formula  case  method  remark  result
GaN(0001) with Cl at three quarters of a monolayer relative to the top Ga layer  etch step *GaCl2 + HCl(g) → *GaCl2-Cl + H (on 1 N), where Cl is shared with Ga and Ga (HCl splitting its H-Cl bond), 1.05 nm² surface cell  rev-vdW-DF2//r2SCAN+rVV10  not checked against measurements; a higher saddle may lie on the way; a lower path may exist; the polar slab has an unscreened field; the saddle covers only a later part of the step; the saddle covers only part of the step  transition-state energy relative to the final state, ETS − EFS 0.98 eV
slab of Si(110) whose top-layer atoms are each capped with one H  etch step (*Si)(*SiH)2SiH + H2O(g) + H2O(g) → (*SiH)2SiH(OH) + *SiH + H2O(g) (H2O breaking the Si-Si back bond, with a second H2O as the proton's relay), 1.25 nm² surface cell  r2SCAN+rVV10  this method missed its lab check on barriers; a higher saddle may lie on the way; a lower path may exist; the saddle covers only a later part of the step; the saddle covers only part of the step  E(TS) − E(adsorbed products) 1.80 eV
O vacancy near the interface of SiO2 on the polar faces of GaN  6.1 Å into the amorphous SiO2 from interface 1, the Ga face, (0001), of GaN against SiO2, total charge 0, reaction: Si-Si + a free H atom → Si• + H-Si, or a bridge of H  HISS  one path at one site in one model; not checked against measurements  back-reaction barrier, Eb,rev 2.25 eV
near-interfacial V_O in an amorphous Al2O3/SiO2 bilayer, both layers amorphous  6.1 Å into the amorphous SiO2 from interface 1, total charge 0, reaction: among the atoms of Si-Si + a free H atom, a step that forms Si-H  r2SCAN+rVV10  one path at one site in one model; a more direct path may be much lower; may include a change elsewhere in the stack; not checked against measurements  back-reaction barrier, Eb,rev 3.42 eV